ZnSr₂SbN [P2₁/m, #11] was studied in r2SCAN+rVV10, where its electron effective mass along b equals 0.57 m0, its effective mass of electrons at an angle of 23° to the normal of the (100) plane equals 0.64 m0 and its electron mass 23° off the c-axis equals 1.5 m0.
lithium aluminum hexahydride [P2₁/c, #14] was studied in r²SCAN, where its m_e* (24° from [101]) equals 0.24 m0, its electron effective mass along b equals 1.5 m0 and its m_e* (12° from [10−1]) equals 1.6 m0.
Re₃S₄Br [P2₁/c, #14] was studied in r²SCAN, where its m_e* (31° from c*) equals 1.4 m0, its electron effective mass along b equals 2.5 m0 and its electron effective mass at 31° from the a axis equals 6.8 m0.
AgLaCaSe₂S [Cmcm, #63] was studied in r2SCAN+rVV10, where its electron effective mass along a equals 0.58 m0, its electron effective mass along b equals 1.5 m0 and its conduction-band effective mass along c equals 1.6 m0.
the thallium bromide TlBr₄ [C2/m, #12] was studied in r2SCAN+rVV10, where its conduction-band effective mass along the [101] axis equals 1.2 m0, its electron effective mass along b equals 2.1 m0 and its m_e* (16° from [10−1]) equals 8.4 m0.
the barium zirconium tungsten nitride Ba₂ZrW₂N₆ [R-3m, #166] was studied in r²SCAN, where its effective mass of electrons in the (001) plane equals 0.52 m0 and its conduction-band effective mass along c equals 0.38 m0.
beryllium metaphosphate [P2₁/c, #14] was studied in r²SCAN, where its electron effective mass along b equals 0.54 m0, its electron mass 4° off the c-axis equals 0.56 m0 and its effective mass of electrons at an angle of 4° to the normal of the (100) plane equals 0.61 m0.
Within r²SCAN, Ba3ScIrO6 [R-3c] is found to have an effective mass of electrons in the (001) plane of 10 m0 and a conduction-band effective mass along c of 0.58 m0.
α-O₂AuF₆ was studied in r2SCAN+rVV10, where its m_e* (19° from [11−1]) equals 7.5 m0 and its m_e* (18° from [101]) equals 9.8 m0.
Within r2SCAN+rVV10, C₆H₄BCl₃N₂Se [C2/m, #12] is found to have a m_e* (19° from c*) of 1.4 m0, an electron effective mass along b of 9.0 m0 and an electron effective mass at 19° from the a axis of 12 m0.
C₆H₈Cl₂F₃N₃ [Cmcm, #63] was studied in r2SCAN+rVV10, where its conduction-band effective mass along c equals 3.0 m0 and its electron effective mass along a equals 37 m0.
Within r2SCAN+rVV10, the manganese hafnium telluride Mn₂HfTe₄ [C2/m, #12] is found to have an electron effective mass along b of 0.11 m0, an electron effective mass at 2° from the a axis of 0.40 m0 and a m_e* (2° from c*) of 9.1 m0.